HSE06@PBE predicts that a (0001) film of Si3N4 (about 7 Å thick, with P for the outermost N) has a theoretical minimum vertical band gap of 3.040 eV.
SevenNet-0+D3(BJ) (machine-learned potential) predicts that MgCdZnO$_{3}$ (Cm) has a Hill shear modulus of 30.46 GPa, a modulus of elasticity (Hill average) of 84.01 GPa, a Hill-averaged Poisson ratio of 0.379, a polycrystalline longitudinal sound velocity of 5.506 km/s, an aggregate shear-wave velocity V$_{S}$ of 2.432 km/s and a θ$_{D}$ from the mean sound velocity of 343.8 K.
revPBE gives Rh$_{2}$Sn (Pnma) a theoretical energy gap of 0.00 eV.
PET-OMat-S (machine-learned potential) predicts that In$_{2}$GaAl$_{3}$Sb$_{2}$As$_{4}$ (Cm) has an average volume per atom of 27.6 Å³ per atom.
DFT-PBEsol gives the (10-10) surface of wurtzite GaAs (P63mc) (10.3 Å film) a theoretical minimum vertical band gap of 1.064 eV. When bulk GaAs (cubic, F-43m) is measured, the band gap is 1.42 eV (direct).
DFT-PBE gives Nb substituting for Ta in HfTaSi (Fmmm) (12.5% Nb) a N(E) within ~0.4 eV of E$_{F}$ of 0.537 states/eV per atom.
PET-MAD-S 1.6 (machine-learned potential) predicts that the (001) facet of C49 TiSi$_{2}$ (5.3 Å film) has a surface energy σ of 1.94 J/m^2.
DFT-PBEsol gives a (001) surface slab of CeTe (about 12 Å thick, with P for the outermost Te) a work function φ of 3.02 eV.
DFT (LDA) gives S substituting for N (site 1 of 2) in BN (P$\bar{6}$m2) (1 in 18) (remark: doubtful) a total magnetization of the cell of 0.282 μB and a largest single-site spin moment (m$_{max}$) of 0.011 μB.
DFT-HSE06 gives the (110) facet of rock-salt MgSe (11.7 Å film) an E$_{vac}$ − E$_{CBM}$ of 3.52 eV.
WC predicts that Sc$_{3}$BiO$_{4}$S$_{2}$ (Amm2) (remark: doubtful: it includes the strain energy of another functional's geometry) has a mixing energy relative to Bi$_{2}$O$_{2}$S and Sc$_{2}$O$_{2}$S in the I4/mmm structure of 34.88 meV/atom.
DFT-HSE06 predicts that a 2D form of Pb$_{8}$Se$_{5}$S$_{3}$ (remark: doubtful: it includes the strain energy of another functional's geometry) has an enthalpy of mixing from the two-dimensional end members PbSe and PbS of the same structure type of 0.688 meV/atom.
r²SCAN+D3(BJ) gives Ge2SeS3 (Cm) (remark: doubtful: it includes the strain energy of another functional's geometry) an E$_{form}$ of -0.40 eV/atom.
HSE06@PBE gives a neutral S-on-Zn antisite (site 5 of 6) in Zn2SSe (P3m1) (36-atom cell) a theoretical widest gap in the density of states around E$_{F}$ of 1.656 eV and a theoretical gap between the highest occupied and lowest unoccupied levels of 1.656 eV.
rVV10 gives P substituting for S (site 1 of 4) in W$_{3}$MoS$_{8}$ (P$\bar{6}$m2) (1 in 24) an a of 3.222 Å, a length of lattice vector c of 24.77 Å, an avg. dopant–NN distance (3 neighbors) of 2.442 Å and a change in average atomic volume of -0.179 %.
PET-OMat-S (machine-learned potential) gives BP (P63/mmc) (remark: doubtful: it includes the strain energy of another functional's geometry) an E$_{form}$ of -0.02 eV/atom. Experiment gives BP (cubic, F-43m) a formation enthalpy of -27.6 kcal/mol (298 K).
PBE+D3(BJ) gives a sheet of β-InSe (P63/mmc) (3 layers) an ionization energy of 5.53 eV.
PBE0@PBE predicts that MgCd$_{2}$ZnSe$_{4}$ (I$\bar{4}$) has a theoretical energy gap of 2.82 eV.
DFT-PBE gives Ta substituting for vanadium in V$_{2}$CoNiSi$_{2}$ (P$\bar{4}$m2) (1 in 8) (remark: doubtful) a N(E) within ~0.4 eV of E$_{F}$ of 0.687 states/eV per atom and a spin polarisation in the vicinity of the Fermi level of 46.50 %.
MACE-MPA-0 (machine-learned potential) predicts that KRbAl$_{2}$Ge$_{2}$O$_{8}$ (P3) (remark: doubtful: the cell is unstable against strain in DFT) has a K$_{0}$ of 56 GPa.
SevenNet-0 (machine-learned potential) gives a neutral O vacancy (5-fold site) in CsLiSO4 (P63) (28-atom cell, from the pure elements) an E$_{form}$ of 3.11 eV.
DFT-PBEsol predicts that a neutral Nb-on-Li antisite (site 2 of 2) in Li2TaNbS6 (R3) (30-atom cell) (remark: doubtful) has a total magnetization of the cell of 0.500 μB and a largest single-site spin moment (m$_{max}$) of 0.183 μB.
DFT-PBEsol gives Sn substituting for Ti in HfTiO$_{4}$ (I4$_{1}$md) (1 in 6) a theoretical widest gap in the density of states around E$_{F}$ of 2.370 eV and a theoretical gap between the highest occupied and lowest unoccupied levels of 2.370 eV. When HfTiO4 (orthorhombic, Pbcn) is measured, the optical gap is 3.42 eV (film, annealed, indirect allowed transition, XPS Hf:Ti 0.38:0.62, optical absorption).
DFT-PBE predicts that CaMgGe$_{4}$O$_{10}$ (P1) has an average volume per atom of 11.5 Å³ per atom.
PBE0@PBE predicts that the (0001) facet of β-Ge$_{3}$N$_{4}$ (4.6 Å film) has a theoretical energy gap of 2.19 eV.
DFT-r2SCAN predicts that a 2D form of SnPtSe$_{3}$S has a ⟨d$_{NN}$⟩ of 2.496 Å, a z$_{max}$ − z$_{min}$ of the atomic positions of 2.891 Å, an a of 3.733 Å, a cell length b of 6.450 Å, a mean bond length at the Se site for 3-fold coordination of 2.596 Å and a mean bond length at the S site for 3-fold coordination of 2.533 Å.
DFT-r2SCAN gives neutral S on the Ge site (next to 2 S and 1 Te) in Ge$_{2}$STe (Cm) (36-atom cell, from the pure elements) (remark: doubtful: it includes the strain energy of another functional's geometry) an E$_{form}$ of 0.67 eV.
DFT-PBEsol predicts that the (001) facet of GeSiO$_{4}$ (P$\bar{4}$2$_{1}$m) (5.6 Å film) has an ionization energy of 8.06 eV.
DFT-PBEsol gives substitutional Pd in hcp Co (P6$_{3}$/mmc) (1 in 36) an a of 2.470 Å, a length of lattice vector c of 3.985 Å, an avg. dopant–NN distance (12 neighbors) of 2.503 Å and a change in average atomic volume of 1.362 %.
r²SCAN+D3(BJ)-ATM predicts that the (11-20) surface of KSrCO3F (P-6m2) (7.8 Å film) has a surface energy σ of 0.59 J/m^2.
DFT-r2SCAN gives the (11$\bar{2}$0) facet of BaAgAs (P6$_{3}$/mmc) (6.8 Å film) a surface energy σ of 0.83 J/m^2.
DFT-r2SCAN predicts that a sheet of Hf3TiS8 (P-3m1) (1 layer) has an E$_{vac}$ − E$_{CBM}$ of 5.54 eV.